DFT results

Compound	Case	Theory	Remark	Result
a-Al₂SiO₅	reaction Si-O + H2 → Si-H + H-O of one molecule with one Si-O bond, single site picked for low TS energy, d(Si–O) = 1.57 Å, attacked Si coordination 4 O, leaving O coordination 1 Si + 1 Al, ∠Si–O–Al = 147°	rev-vdW-DF2 on r2SCAN+rVV10 geometries	the same calculation in r2SCAN+rVV10 missed its lab check on reaction energies; a learned potential made the glass; the search is unsure in glasses with a metal; the attacked bond doesn't fully break	net reaction energy E_rxn (reference: molecule in vacuum and empty glass matrix, negative values favorable) 0.80 eV
CHCHCHCHCHC* dissociation to CHCCHCHCHC* + H* at the (111) surface of platinum	-	optB88-vdW//rev-vdW-DF2	not checked against measurements	reaction energy E_rxn, non-interacting separate adsorbates -0.20 eV
H-covered Ge(001)-2×1	reaction GeH3SiH3(g) + H* → GeH3* + SiH4(g) (exchange with a surface group; the two bonds swap partners) at a surface Sn atom next to Ge, 2.56 nm² cell	ωB97M-V//r2SCAN+rVV10	not checked against measurements; the path's product lies well above the lowest	energy change on going from the separated reactants to the separated products 0.71 eV; E(adsorbed products) − E(separated reactants), before desorption 0.52 eV; energy required to desorb the gaseous product 0.19 eV
CH₂C(O)CCHC* dissociation to CHC(O)CCHC* + H* at the (100) surface of iridium	-	r2SCAN+rVV10//rev-vdW-DF2	not checked against measurements	reaction energy E_rxn, non-interacting separate adsorbates -0.43 eV
elementary step Hf(NH)Br₃* → HfBr₃* + NH* on HfN(100) with mixed Hf/N termination	-	optB88-vdW//rev-vdW-DF2	this method puts whole depositions too far uphill	reaction energy E_rxn, non-interacting separate adsorbates 2.20 eV
InF3(01-12)	ligand transfer F* + BCl3 → Cl* + BFCl2, which hands Cl to a top In atom (originally bonded to 6 F; already with 2 Cl in place of as many F), 1.17 nm² cell	ωB97M-V//r2SCAN+rVV10	not checked against measurements; other bonds change too; the product has a lower form	energy change of reaction, separated reactants to products after desorption -0.03 eV; E_des(product) 1.23 eV
N₂O* dissociation to N₂* + O* on PF₃/Ru(0001) with 2.9 PF₃ species/nm²	slab area 1.02 × 10⁻¹⁴ cm² per cell	r2SCAN+rVV10//rev-vdW-DF2	not checked against measurements	reaction energy E_rxn, non-interacting separate adsorbates -2.98 eV
elementary step SiCl₃N(CH₃)₂* → SiCl₂N(CH₃)₂* + Cl* on the Si-terminated (210) surface of HfSi (cell with b < c < a)	-	optB88-vdW//rev-vdW-DF2	not checked against measurements	reaction energy E_rxn, non-interacting separate adsorbates -2.01 eV
C₂H₆* dissociation to C₂H₅* + H* at the (100) surface of rhodium	-	r2SCAN+rVV10//rev-vdW-DF2	not checked against measurements	reaction energy E_rxn, non-interacting separate adsorbates -0.24 eV
the reaction AlCpI* → AlI* + (Cp)* on Al/Cu-terminated η2-CuAl(001) (axes b < c < a)	-	optB88-vdW//rev-vdW-DF2	this method puts whole depositions too far uphill; an adsorbate has partly split	reaction energy E_rxn, non-interacting separate adsorbates -0.37 eV
reaction Ti(N(CH3)2)3(Cp)* + H* → Ti(N(CH3)2)3* + CpH* on Si/Ti-terminated C54-TiSi2(131) (axes a < b < c)	-	optB88-vdW//rev-vdW-DF2	this method puts whole depositions too far uphill; an adsorbate's ring lies on the surface, and has nearly left its metal	reaction energy E_rxn, non-interacting separate adsorbates -1.84 eV
amorphous sp²-bonded BN	reaction B-N + HBr → B-Br + H-N of one molecule with one B-N bond, at one 1.44 Å bond picked as typical, with the attacked B bonded to 3 N, and the leaving N to 3 B at angles of 110° and 119° to the bond	r2SCAN on r2SCAN+rVV10 geometries	the same calculation in r2SCAN+rVV10 missed its lab check on reaction energies; the glass is a bond-switching model	net reaction energy E_rxn (reference: molecule in vacuum and empty glass matrix, negative values favorable) 2.09 eV